Crystal & System & Method & Remark & Result \\
\hline
silanol-terminated alpha-cristobalite SiO$_2$ (101) surface, 4.9 OH nm⁻², all single silanols & etch step (*O)3Si(OH) + HF(g) + NH3(g) → (*O)2SiF(OH) + *OH + NH3(g) (HF breaking the Si-O back bond, with NH3 as the proton's relay), surface unit cell of 1.63 nm² & r2SCAN+rVV10 & this method missed its lab check on barriers; a barrierless path may exist; a higher saddle may lie on the way; the product is barely a minimum; the saddle covers only a later part of the step; the saddle covers only part of the step & reverse activation energy from the adsorbed products 0.00 eV \\
Si(100)-(2×1), with one Cl on each dimer atom & etch step (*O)2(*SiCl)SiCl + Cl(g) → (*O)2SiCl2 + *SiCl• (Cl• breaking the Si-Si dimer bond; O inserted in two of its back bonds), 1.18 nm² cell & RPBE//r2SCAN+rVV10 & r2SCAN+rVV10 missed its lab check on barriers; a lower path may exist; its electronic state is in doubt; semilocal DFT tends to lower or remove radicals' barriers & backward reaction barrier 1.79 eV \\